Compound; Symmetry; System; Functional; Remark; Result
amorphous hydrogenated silicon carbonitride (a-SiCN:H) containing 21 at.% hydrogen (Si46N32C26H28 model); -; one Xe atom, lowest-energy solute site in one amorphous cell, centred 2.22 Å from the nearest atom of the solute-free host, minimum solute–host separation r(Xe–H) = 2.30 Å; rev-vdW-DF2 on r2SCAN+rVV10 geometries; "not checked against measurements; the glass is a bond-switching model"; E_sol (vs. free gas, < 0 if bound) 1.00 eV
RuAl (ruthenium monoaluminide); Pm-3m; germanium at the aluminum position (Ge_Al), Δμi ≤ 0 and vacancy E_f ≥ 0 as the only bounds on the rich limits, no limits from other compounds; DFT (r2SCAN); not checked against measurements; "solution energy of Ge under Ru-rich conditions, relative to bulk Ge -0.90 eV; solution energy of Ge under Al-rich conditions, relative to bulk Ge 0.53 eV"
VSi2 (vanadium disilicide); P6222; hydrogen interstitial (H_i), H absorbed from H2 gas into its preferred site, coordinated to 2 V and 2 Si; DFT (r2SCAN); not checked against measurements; "dissolution energy neglecting zero-point vibrations 0.93 eV; zero-point-corrected energy of solution ΔE_sol 1.02 eV"
Ru (ruthenium metal); P63/mmc; Br trapped at a vacancy, Br coordination: 12 Ru, incl. E_f(vacancy), Br source: HBr, H2 released; PBEsol on rescaled r2SCAN geometries; not checked against measurements; "dissolution energy neglecting zero-point vibrations 4.14 eV; solution energy including r2SCAN zero-point energy 4.13 eV"